Simulation summary

rVV10 predicts that IrI3 [C2/m] has an isotropic shear modulus μ (Hill approximation) of 12.66 GPa, an isotropic Young's modulus in the Voigt–Reuss–Hill (VRH) scheme of 32.47 GPa and a VRH Poisson's ratio of 0.282.

PET-OMat-S (machine-learned potential) predicts that TiTa4Mo [No. 216] has an isotropic shear modulus μ (Hill approximation) of 57.19 GPa, an isotropic Young's modulus in the Voigt–Reuss–Hill (VRH) scheme of 154.4 GPa, a stiffness matrix element C11 of 235.4 GPa, a stiffness matrix element C12 of 139.0 GPa, a stiffness matrix element C44 of 64.11 GPa and a VRH Poisson's ratio of 0.350.

MACE-MPA-0 (machine-learned potential) gives LuSnO [No. 129] an isotropic shear modulus μ (Hill approximation) of 26.86 GPa, an isotropic Young's modulus in the Voigt–Reuss–Hill (VRH) scheme of 71.93 GPa, a stiffness matrix element C11 of 112.9 GPa, a stiffness matrix element C12 of 40.90 GPa, a stiffness matrix element C13 of 59.53 GPa and a stiffness matrix element C33 of 133.1 GPa.

PET-OMAD-S (machine-learned potential) predicts that CsAgO [No. 139] (keeping the CsAuO lattice) has an isotropic shear modulus μ (Hill approximation) of 12.12 GPa, an isotropic Young's modulus in the Voigt–Reuss–Hill (VRH) scheme of 31.68 GPa, a stiffness matrix element C11 of 50.35 GPa, a stiffness matrix element C12 of 23.41 GPa, a stiffness matrix element C13 of 13.23 GPa and a stiffness matrix element C33 of 47.74 GPa.

PET-OMat-S (machine-learned potential) gives Fe2Pd2Ni3 [C2/m] an isotropic shear modulus μ (Hill approximation) of 90.50 GPa, an isotropic Young's modulus in the Voigt–Reuss–Hill (VRH) scheme of 224.8 GPa, a VRH Poisson's ratio of 0.242, a polycrystalline longitudinal elastic wave velocity vl of 5.183 km/s, a S-wave velocity of the polycrystalline material of 3.025 km/s and a Debye temperature from elastic constants of 436.2 K.

r2SCAN meta-GGA predicts that K2NbVS4 [No. 187] has an isotropic shear modulus μ (Hill approximation) of 49.81 GPa, an isotropic Young's modulus in the Voigt–Reuss–Hill (VRH) scheme of 122.6 GPa, a stiffness matrix element C11 of 141.7 GPa, a stiffness matrix element C12 of 49.65 GPa and a stiffness matrix element C13 of 31.85 GPa.

DFT (PBEsol) gives Tl2SCl4Br2 [I4/mmm] an isotropic shear modulus μ (Hill approximation) of 9.85 GPa, an isotropic Young's modulus in the Voigt–Reuss–Hill (VRH) scheme of 25.44 GPa, a stiffness matrix element C11 of 35.31 GPa, a stiffness matrix element C12 of 10.15 GPa and a stiffness matrix element C13 of 15.40 GPa.

MACE-MPA-0 (machine-learned potential) gives V2MnGa [No. 40] an isotropic shear modulus μ (Hill approximation) of 39.28 GPa, an isotropic Young's modulus in the Voigt–Reuss–Hill (VRH) scheme of 104.8 GPa, a VRH Poisson's ratio of 0.334, a polycrystalline longitudinal elastic wave velocity vl of 4.675 km/s, a S-wave velocity of the polycrystalline material of 2.336 km/s and a Debye temperature from elastic constants of 331.3 K.

SevenNet-0 (machine-learned potential) predicts that CeLuK2F8 [No. 123] has an isotropic shear modulus μ (Hill approximation) of 25.72 GPa, an isotropic Young's modulus in the Voigt–Reuss–Hill (VRH) scheme of 66.27 GPa, a stiffness matrix element C11 of 109.9 GPa, a stiffness matrix element C12 of 41.38 GPa, a stiffness matrix element C13 of 25.23 GPa and a stiffness matrix element C33 of 77.49 GPa.

EAM (force field) predicts that TaAu3 [P-6m2] has an isotropic shear modulus μ (Hill approximation) of 14.01 GPa, an isotropic Young's modulus in the Voigt–Reuss–Hill (VRH) scheme of 40.75 GPa, a stiffness matrix element C11 of 170.4 GPa, a stiffness matrix element C12 of 159.7 GPa, a stiffness matrix element C13 of 110.6 GPa and a stiffness matrix element C33 of 218.7 GPa.

r2SCAN meta-GGA predicts that BaHSI [P63mc] has an isotropic shear modulus μ (Hill approximation) of 6.85 GPa, an isotropic Young's modulus in the Voigt–Reuss–Hill (VRH) scheme of 18.32 GPa, a stiffness matrix element C11 of 28.99 GPa, a stiffness matrix element C12 of 19.16 GPa and a stiffness matrix element C13 of 11.78 GPa.

DFT (PBEsol) gives CdSr2O3 [No. 15] an isotropic shear modulus μ (Hill approximation) of 52.82 GPa, an isotropic Young's modulus in the Voigt–Reuss–Hill (VRH) scheme of 135.6 GPa, an ω_max(Γ) of the simulation cell of 445.0 cm^-1, an E − E(Immm ordering) of 1.552 meV/atom, a VRH Poisson's ratio of 0.283 and a polycrystalline longitudinal elastic wave velocity vl of 5.383 km/s.

PET-OMat-S+D3(BJ) (machine-learned potential) predicts that Y2ScAlN4 [No. 12] has an isotropic shear modulus μ (Hill approximation) of 112.5 GPa, an isotropic Young's modulus in the Voigt–Reuss–Hill (VRH) scheme of 280.4 GPa, a VRH Poisson's ratio of 0.246, a polycrystalline longitudinal elastic wave velocity vl of 7.979 km/s, a S-wave velocity of the polycrystalline material of 4.632 km/s and a Debye temperature from elastic constants of 666.6 K.

r2SCAN meta-GGA gives KCdCl2Br [No. 123] an isotropic shear modulus μ (Hill approximation) of 14.16 GPa, an isotropic Young's modulus in the Voigt–Reuss–Hill (VRH) scheme of 37.26 GPa, a stiffness matrix element C11 of 64.58 GPa, a stiffness matrix element C12 of 20.49 GPa and a stiffness matrix element C13 of 18.64 GPa.

SevenNet-l3i5 (machine-learned potential) predicts that La3Cu4Al4 [No. 217] has an isotropic shear modulus μ (Hill approximation) of 22.35 GPa, an isotropic Young's modulus in the Voigt–Reuss–Hill (VRH) scheme of 60.70 GPa, a stiffness matrix element C11 of 99.98 GPa, a stiffness matrix element C12 of 56.68 GPa, a stiffness matrix element C44 of 22.83 GPa and a VRH Poisson's ratio of 0.358.

PET-MAD-S 1.6 (machine-learned potential) gives NaHgS [No. 12] (keeping the NaHgSe lattice) an isotropic shear modulus μ (Hill approximation) of 7.54 GPa, an isotropic Young's modulus in the Voigt–Reuss–Hill (VRH) scheme of 18.68 GPa, a VRH Poisson's ratio of 0.239, a polycrystalline longitudinal elastic wave velocity vl of 2.116 km/s, a S-wave velocity of the polycrystalline material of 1.239 km/s and a Debye temperature from elastic constants of 133.4 K.

MACE-MPA-0 (machine-learned potential) gives GdScP2 [No. 166] an isotropic shear modulus μ (Hill approximation) of 63.55 GPa, an isotropic Young's modulus in the Voigt–Reuss–Hill (VRH) scheme of 153.3 GPa, a stiffness matrix element C11 of 171.3 GPa, a stiffness matrix element C12 of 41.68 GPa, a stiffness matrix element C13 of 51.19 GPa and a stiffness matrix element C33 of 153.0 GPa.

PET-OMat-S (machine-learned potential) gives Ni8Ga [No. 139] an isotropic shear modulus μ (Hill approximation) of 80.57 GPa, an isotropic Young's modulus in the Voigt–Reuss–Hill (VRH) scheme of 212.4 GPa, a stiffness matrix element C11 of 329.5 GPa, a stiffness matrix element C12 of 93.15 GPa, a stiffness matrix element C13 of 162.4 GPa and a stiffness matrix element C33 of 258.5 GPa.

PET-MAD-S 1.6 (machine-learned potential) predicts that Mg4Li3Ge [No. 166] has an isotropic shear modulus μ (Hill approximation) of 10.66 GPa, an isotropic Young's modulus in the Voigt–Reuss–Hill (VRH) scheme of 28.89 GPa, a stiffness matrix element C11 of 61.60 GPa, a stiffness matrix element C12 of 21.90 GPa, a stiffness matrix element C13 of 15.55 GPa and a stiffness matrix element C33 of 69.06 GPa.

MACE-MPA-0 (machine-learned potential) predicts that LiAgSc2Se4 [I-4] has an isotropic shear modulus μ (Hill approximation) of 8.46 GPa, an isotropic Young's modulus in the Voigt–Reuss–Hill (VRH) scheme of 23.38 GPa, a stiffness matrix element C11 of 39.68 GPa, a stiffness matrix element C12 of 28.73 GPa, a stiffness matrix element C13 of 29.70 GPa and a stiffness matrix element C33 of 40.33 GPa.

PET-OMat-S (machine-learned potential) predicts that CsRbPdSi2 [No. 156] has an isotropic shear modulus μ (Hill approximation) of 8.36 GPa, an isotropic Young's modulus in the Voigt–Reuss–Hill (VRH) scheme of 21.80 GPa, a stiffness matrix element C11 of 19.25 GPa, a stiffness matrix element C12 of 9.33 GPa, a stiffness matrix element C13 of 1.92 GPa and a stiffness matrix element C33 of 149.3 GPa.

r2SCAN meta-GGA predicts that BeMnO2 [No. 122] (remark: not the ground state) has an isotropic shear modulus μ (Hill approximation) of 64.16 GPa, an isotropic Young's modulus in the Voigt–Reuss–Hill (VRH) scheme of 170.3 GPa, a stiffness matrix element C11 of 260.7 GPa, a stiffness matrix element C12 of 133.0 GPa, a stiffness matrix element C13 of 142.3 GPa and a stiffness matrix element C33 of 168.3 GPa.

r2SCAN meta-GGA gives SrPbF6 [No. 148] an isotropic shear modulus μ (Hill approximation) of 23.29 GPa, an isotropic Young's modulus in the Voigt–Reuss–Hill (VRH) scheme of 60.71 GPa, a stiffness matrix element C11 of 90.10 GPa, a stiffness matrix element C12 of 35.22 GPa and a stiffness matrix element C13 of 20.67 GPa.

PET-OMat-S (machine-learned potential) predicts that Fe4Co3Ni [No. 47] has an isotropic shear modulus μ (Hill approximation) of 46.47 GPa, an isotropic Young's modulus in the Voigt–Reuss–Hill (VRH) scheme of 127.7 GPa, a VRH Poisson's ratio of 0.374, a polycrystalline longitudinal elastic wave velocity vl of 5.277 km/s, a S-wave velocity of the polycrystalline material of 2.366 km/s and a Debye temperature from elastic constants of 352.3 K.

rigid-ion Morse (force field) gives Mg2ZrSnO6 [No. 146] an isotropic shear modulus μ (Hill approximation) of 97.62 GPa, an isotropic Young's modulus in the Voigt–Reuss–Hill (VRH) scheme of 248.8 GPa, a stiffness matrix element C11 of 306.1 GPa, a stiffness matrix element C12 of 115.2 GPa, a stiffness matrix element C13 of 129.0 GPa and a stiffness matrix element C33 of 294.7 GPa.

MACE-MPA-0 (machine-learned potential) predicts that Y2CrRu2 [No. 71] (remark: doubtful: it relaxed to a cell whose proportions differ from the given one's by over 8%) has an isotropic shear modulus μ (Hill approximation) of 33.24 GPa, an isotropic Young's modulus in the Voigt–Reuss–Hill (VRH) scheme of 88.81 GPa, a VRH Poisson's ratio of 0.336, a polycrystalline longitudinal elastic wave velocity vl of 4.340 km/s, a S-wave velocity of the polycrystalline material of 2.158 km/s and a Debye temperature from elastic constants of 265.2 K.

PET-OMat-S (machine-learned potential) predicts that rock salt NpP has an isotropic shear modulus μ (Hill approximation) of 21.10 GPa, an isotropic Young's modulus in the Voigt–Reuss–Hill (VRH) scheme of 57.05 GPa, a stiffness matrix element C11 of 198.8 GPa, a stiffness matrix element C12 of -3.01 GPa, a stiffness matrix element C44 of 0.81 GPa and a VRH Poisson's ratio of 0.352.

PET-OMat-S (machine-learned potential) predicts that TiIr7 [No. 225] has an isotropic shear modulus μ (Hill approximation) of 195.7 GPa, an isotropic Young's modulus in the Voigt–Reuss–Hill (VRH) scheme of 485.3 GPa, a stiffness matrix element C11 of 504.3 GPa, a stiffness matrix element C12 of 215.0 GPa, a stiffness matrix element C44 of 239.5 GPa and a VRH Poisson's ratio of 0.240.

PET-OMAD-S (machine-learned potential) predicts that Cu2CdSnS3Se [No. 9] has an isotropic shear modulus μ (Hill approximation) of 16.86 GPa, an isotropic Young's modulus in the Voigt–Reuss–Hill (VRH) scheme of 46.40 GPa, an ω_max(Γ) of the simulation cell of 318.8 cm^-1, an energy measured from that of the Cm ordering with an unlike-pair fraction of 67% of 70.34 meV/atom, a VRH Poisson's ratio of 0.376 and a polycrystalline longitudinal elastic wave velocity vl of 4.058 km/s.

MACE-MPA-0 (machine-learned potential) predicts that GaScAl2N4 [No. 119] has an isotropic shear modulus μ (Hill approximation) of 127.4 GPa, an isotropic Young's modulus in the Voigt–Reuss–Hill (VRH) scheme of 318.8 GPa, a stiffness matrix element C11 of 309.3 GPa, a stiffness matrix element C12 of 155.2 GPa, a stiffness matrix element C13 of 167.3 GPa and a stiffness matrix element C33 of 324.5 GPa.

MEAM (force field) predicts that Co7Al [No. 225] has an isotropic shear modulus μ (Hill approximation) of 71.10 GPa, an isotropic Young's modulus in the Voigt–Reuss–Hill (VRH) scheme of 191.1 GPa, a stiffness matrix element C11 of 257.5 GPa, a stiffness matrix element C12 of 177.7 GPa, a stiffness matrix element C44 of 104.6 GPa and a VRH Poisson's ratio of 0.344.

PET-OMat-S (machine-learned potential) predicts that Ti2MnPt2CoAl2 [No. 115] has an isotropic shear modulus μ (Hill approximation) of 75.37 GPa, an isotropic Young's modulus in the Voigt–Reuss–Hill (VRH) scheme of 198.1 GPa, a stiffness matrix element C11 of 292.1 GPa, a stiffness matrix element C12 of 93.13 GPa, a stiffness matrix element C13 of 146.6 GPa and a stiffness matrix element C33 of 245.3 GPa.